Calculated properties

NH2* → NH* + H* on N-precovered, Si-terminated tetragonal MoSi2(112) (9.7 N/nm²), slab cell with a surface area of 1.24 nm² / rev-vdW-DF2 (remark: this method missed its lab check on clean surfaces' barriers; the surface itself rearranges; the layer has a lower arrangement that the search missed; the barrier may be too high, as the path starts above the reactants' lowest state; may include a further rebuilding of the surface; the barrier may be too low, as DFT didn't follow the whole path) / Ea from the adsorbed reactant 1.97 eV
a-In–Ga–Zn–O with cation ratio In:Ga:Zn = 5:1:6, O atom (bonded to 2 In, 1 Ga and 1 Zn at 1.86 to 2.34 Å), defect-free, melt-quenched sample 4 / HSE06 on r2SCAN geometries (remark: such values missed their lab check; a learned potential made the glass) / C_Q(¹⁷O) -3.20 MHz
pristine Mo(110), reaction MoCl5 → MoCl4* + Cl* at a full inhibitor layer of ethanethiol (bound by EtSH → C2H5S* + ½ H2; 5.9 per nm²), cell footprint 1.54 nm², gas pressure set to 10 Pa / transition-state theory on r2SCAN+rVV10 (remark: not checked against measurements; each molecule is taken to wait as the bound ion; from a constrained structure, not a true saddle; the adsorbed precursor is ionized, so this holds only at about one per cell; the inhibitors move aside, over an unknown barrier; the product can fall back, so it assumes a further step that takes 1 s; the top may be a constrained point on the way into the layer; with estimated vibrations) / log10 of the net rate per site in s⁻¹ at 250 °C, ignoring competing reactions -9.3 / log10 of the net rate per site in s⁻¹ at 400 °C, ignoring competing reactions -7.5 / log10 of the net rate per site in s⁻¹ at 550 °C, ignoring competing reactions -6.3
bare W(110), reaction Hf(MeCp)2Me(OMe) → C14H19HfO* + H* (by C-H scission; Hf(MeCp)2Me(OMe) = methoxo(methyl)bis(methylcyclopentadienyl)hafnium) at a full inhibitor layer of butanal (bound by butanal → C4H7O* + ½ H2; 4.0 per nm²), 1.48 nm² cell, gas at 10 Pa / transition-state theory on optB88-vdW//r2SCAN+rVV10 (remark: not checked against measurements; a product has no bond to the surface, and might desorb; with estimated vibrations) / log10 of the back-reaction rate constant in s⁻¹ at 250 °C 4.7
low-density amorphous InGaZnO4 (5.24 g/cm³), O atom (bonded to 1 In, 1 Ga and 1 Zn; 2.63 Å from the defect) at interstitial H (charge -1; as H on metal; nearest metals Zn at 1.6 Å, Zn at 1.7 Å, Ga at 3.0 Å, In at 3.1 Å and Zn at 3.1 Å) / HSE06 on r2SCAN geometries (remark: such values missed their lab check; a learned potential made the glass; usually not the lowest form at this charge; includes a lasting rearrangement of the glass) / C_Q(¹⁷O) 5.33 MHz
rutile TiO2 with 4 Ti replaced by Ga and 4 by Ta in a supercell of 8 formula units, lowest arrangement found, stress-free, space group P-421m, the ideal rutile cell's axes a ≤ b, single domain at 0 K and fixed strain / LDA (remark: the same calculation in r2SCAN+rVV10 missed its lab check; undoped rutile TiO2 comes out much too soft) / average static dielectric constant 30.5 / static dielectric constant along a 34.0 / static εr along b 34.0 / static relative permittivity along the c axis 23.6
(3-aminopropyl)triethoxysilane adsorbed on dried amorphous SiO2, with strained, exposed Si and 1.4 free OH per nm², molecular adsorption, coverage 0.69 nm⁻² / HSE06-D3//r2SCAN+rVV10 (remark: the same calculation in r2SCAN+rVV10 missed its lab check; one small patch, and a learned potential made the glass; the surface is metastable, as it has a lower form) / adsorption energy (negative if bound) -2.74 eV
F dopant at the O site of amorphous In-Zn-O with cation ratio In:Zn = 1:1, O site, pre-defect bonds 1.87/1.95 Å to Zn and 2.03 Å to In, EF = EC, vs. ½F2 and ½O2 / HSE06 (relaxed in HSE06) (remark: a learned potential made the glass; not checked against measurements; one site in one model) / ΔEf (charge +1) -1.29 eV / ΔEf (charge -1) -0.44 eV
amorphous In-Ga oxide (In:Ga = 1:5), Ga atom (bonded to 5 O; 3.59 Å from the defect) at interstitial H (charge +1; as a hydroxyl; nearest metals Ga at 2.3 Å, Ga at 2.6 Å, Ga at 2.6 Å, Ga at 2.7 Å and Ga at 2.9 Å) / HSE06 on r2SCAN geometries (remark: such values missed their lab check; a learned potential made the glass) / C_Q(⁷¹Ga) 18.1 MHz
CHNH(a) → HCN(a) + H(a) on the Si-terminated (10-12) face of TaSi2 / rev-vdW-DF2 (remark: the surface itself rearranges) / d(N–H) at the transition state for the bond being cleaved 1.48 Å / TS imaginary mode frequency with a frozen slab (absolute value) 1313 cm^-1 / net charge on the adsorbate at the saddle point (Bader partitioning) -1.65 e / ΔZPE‡ (forward) -0.20 eV
a-Ga2O3, Ga atom (neighbours O at 1.87, 1.91, 1.96, 1.97 and 1.99 Å; nearest metal Ga at 2.87 Å; 6.83 Å from the defect) at an O vacancy holding two H (charge +1; as one H on metal and a hydroxyl; the missing O was bonded to 3 Ga; nearest metals Ga at 2.0 Å, Ga at 2.2 Å, Ga at 2.6 Å, Ga at 2.7 Å and Ga at 2.9 Å) / HSE06 on r2SCAN geometries (remark: a learned potential made the glass; this form is never the stable one in HSE06) / l = 0 component of the spin population in the atom's PAW augmentation sphere 0.004 electrons / p-electron spin moment of the atom within its PAW sphere 0.002 electrons / d component of the site-projected spin magnetisation (PAW sphere) 0.001 electrons
ScAl in Pm-3m, randomly placed Sc vacancies, 6.1 per 100 lattice sites, or 12% of the Sc sites / PBEsol / typical dNN(Sc–Sc) 3.17 Å / typical nearest-neighbor distance from Sc to Al 2.84 Å / typical dNN(Al–Al) 2.92 Å